Computed values

- hydroxyl-covered anatase TiO2(001) with a terminal OH density of 4.7 × 10¹⁴ cm⁻², C atom (in C3H6O; bonded to 3 H and C; one of 2 alike) of reacted acetone (turned into C3H7O2 (with OH from the slab, on Ti)), coverage 0.78 per nm²: r²SCAN+rVV10 (remark: the real surface's full reconstruction is left out; other products may be lower) d(C–H) 1.09 Å, length of the C–C bond 1.52 Å, height h above the top non-H atom of the adsorbate-free slab 2.3 Å
- (101)-oriented α-cristobalite SiO2 with 4.9 × 10¹⁴ surface F atoms/cm², C atom (bonded to H, O and 2 C) of intact adsorbed AlMe2(OiPr), coverage 0.61 per nm²: r²SCAN+rVV10 d(C–H) 1.09 Å, d(C–O) 1.49 Å, length of the C–C bond 1.51 Å, height h above the top non-H atom of the adsorbate-free slab 1.5 Å
- β-Si3N4(0001) with 6.0 NH2 and 6.0 NH per nm², C atom (in a molecule with no bond to the surface; bonded to 3 H and C; one of 6 alike) of intact adsorbed 2,2,6,6-tetramethyl-3,5-heptanedione (enol), coverage 0.67 per nm²: r²SCAN+rVV10 d(C–H) 1.09 Å, length of the C–C bond 1.53 Å, height h above the top non-H atom of the adsorbate-free slab 2.5 Å
- bare a-Al2O3 surface, C atom (in C2H6Ga; bonded to 3 H and Ga; one of 2 alike) of reacted GaMe3 (split into C2H6Ga (on O) and CH3 (on Al)), coverage 0.90 per nm²: r²SCAN+rVV10 (remark: one small patch, and a learned potential made the glass; other products may be lower) d(C–H) 1.09 Å, d(C–Ga) 1.94 Å, height h above the top non-H atom of the adsorbate-free slab 1.5 Å
- bare Mo(110), C atom (bonded to H, 2 C and Ru; one of 4 alike) of intact adsorbed (2,4-dimethylpentadienyl)(ethylcyclopentadienyl)ruthenium, coverage 0.89 per nm²: r²SCAN+rVV10 (remark: partly dissociated, with a bond stretched by over 18%) d(C–H) 1.08 Å, d_min(C–C) 1.40 Å, longest C–C bond length 1.42 Å, d(C–Ru) 2.42 Å, height h above the top non-H atom of the adsorbate-free slab 4.1 Å
- fluorinated bixbyite Y2O3(111), with 3.1 bridging F per nm², C atom (in C2H5S; bonded to 2 H, C and S) of reacted EtSH (split into C2H5S (on Y) and H (on O)), coverage 0.52 per nm²: r²SCAN+rVV10 (remark: other products may be lower) d(C–H) 1.09 Å, length of the C–C bond 1.52 Å, d(C–S) 1.83 Å, height h above the top non-H atom of the adsorbate-free slab 2.3 Å
- clean GaN(10-10) surface, C atom (bonded to H, 2 C and Co; one of 5 alike) of intact adsorbed CoCp(CO)2, coverage 1.01 per nm²: r²SCAN+rVV10 d(C–H) 1.08 Å, d_min(C–C) 1.42 Å, longest C–C bond length 1.43 Å, d(C–Co) 2.09 Å, height h above the top non-H atom of the adsorbate-free slab 3.8 Å
- (2×2)-O/Ru(0001) (0.25 ML, hcp hollow), C atom (bonded to 3 H and C; one of 6 alike) of intact adsorbed 2,2,6,6-tetramethyl-3,5-heptanedione (enol), coverage 0.57 per nm²: r²SCAN+rVV10 d(C–H) 1.09 Å, length of the C–C bond 1.53 Å, height h above the top non-H atom of the adsorbate-free slab 2.9 Å
- Si0.5Ge0.5(100)-(2×1), with one Cl on each dimer atom, C atom (in C4H10AlO; bonded to 3 H and C; one of 2 alike) of reacted AlMe2(OiPr) (split into C4H10AlClO (with Cl from the slab, with no bond to the surface) and CH3 (on Ge)), coverage 0.82 per nm²: r²SCAN+rVV10 (remark: one random arrangement of the alloy; other products may be lower) d(C–H) 1.09 Å, length of the C–C bond 1.52 Å, height h above the top non-H atom of the adsorbate-free slab 3.0 Å